DFT results

rev-vdW-DF2 predicts that PtSnS2Te2 in P2/m, monoclinic (-2.4% biaxial strain in the (001) plane) has an average DOS within approximately ±0.2 eV of the Fermi level of 0.265 states/eV per atom, a strain energy of 7.092 meV atom⁻¹ and an average of the two in-plane principal stresses (tension taken as positive) of -1.849 GPa.
PBEsol gives AlCo4Mn3 in Cmmm, orthorhombic (Cmmm order with 42% unlike pairs) a volume per atom of 11.1 A^3/atom.
RPA@r2SCAN predicts that SnIr in Pm-3m, cubic has an E_f of 0.04 eV atom⁻¹.
r2SCAN predicts that PbPtSr in P2_13, cubic has a unit-cell parameter a of 7.120 angstrom, a density of 9.016 g/cc, an average nearest-neighbor distance of 2.850 angstrom and a shortest interatomic distance involving Pb of 2.694 angstrom.
MACE-MPA-0 (machine-learned potential) predicts that ZnSnPb5Se7 in R3m, rhombohedral (at 3 GPa) has a volume per atom of 26.5 A^3/atom.
LDA gives C4H10Se in P2_1, monoclinic an electron effective mass m* of 1.44 m_e.
r2SCAN+SOC gives Au2Pt9Mn in P4/mmm, tetragonal (+0.75% biaxial strain in the (100) plane) an average DOS within approximately ±0.4 eV of the Fermi level of 0.834 states/eV per atom, a maximum atom-resolved spin moment of 4.000 Bohr magnetons and a maximum magnitude of the site-projected orbital moment of 0.018 Bohr magnetons.
TM predicts that MoZr2Mg in P4/mmm, tetragonal has a volume per atom of 20.2 A^3/atom.
HSE06 gives MnBa2O4 in I4/mmm, tetragonal a magnetic moment of 0.00 μB per atom.
PBEsol gives Ni5Ir2Fe3 in P3m1, trigonal (-1.5% uniaxial strain along [0001]) a magnetic moment of 0.88 μB per atom.
r2SCAN+D3(BJ) predicts that ScCuTe2 in P-4m2, tetragonal has an E_f of -0.81 eV atom⁻¹.
PBEsol predicts that SnMn16Ge in C2/m, monoclinic has a lowest Γ-point phonon frequency excluding acoustic modes (imaginary reported as negative) of 78.72 cm⁻¹.
HSE06 predicts that AlAuS2 in P4_2/m, tetragonal has an E_f of -0.80 eV atom⁻¹.
BEEF-vdW predicts that Zn4AuPt3 in P4/mmm, tetragonal has a volume per atom of 15.4 A^3/atom.
HSE06+D3 predicts that NbF5 in P4/n (at 3 GPa) has a calculated E_gap of 7.09 eV.
mBEEF predicts that WV4C4N in R-3m, rhombohedral has a volume per atom of 9.1 A^3/atom.
PET-OMat-S (machine-learned potential) gives Co2NiGe3 in P4/mmm an E_f of -0.03 eV atom⁻¹.
HSE06 gives Au3Cd in I4/mmm (+2% uniaxial strain along [110]) an average DOS within approximately ±0.2 eV of the Fermi level of 0.245 states/eV per atom and a mean Fermi speed of 15.66 10⁵ m/s.
MACE-MPA-0 (machine-learned potential) predicts that Nb4Ge2BC in P312, trigonal has a volume per atom of 14.6 A^3/atom.
HSE06+BSE predicts that YbI2 in Pnnm has an optical transition energy (median) of 6.029 eV.
PBEsol predicts that GaHf4C3 in P6_3/mmc, hexagonal has a volume per atom of 14.1 A^3/atom.
PBEsol predicts that IrPb6O in P-31m, trigonal has a volume per atom of 25.8 A^3/atom.
r2SCAN predicts that RhNiZnGa in F-43m (+2.4% biaxial strain in the (110) plane) has a density of 9.527 g/cc, an average nearest-neighbor distance of 2.512 angstrom, a minimum distance from Zn to its nearest neighbors of 2.516 angstrom, a maximum first-shell Zn–neighbour separation r_max of 2.607 angstrom and an out-of-plane strain ε⊥ for the (110) orientation of -2.421 %.
r2SCAN gives GaCdZnLiSe4 in I-4, tetragonal (+1.5% biaxial strain in the (110) plane) an electron effective mass m* of 0.17 m_e.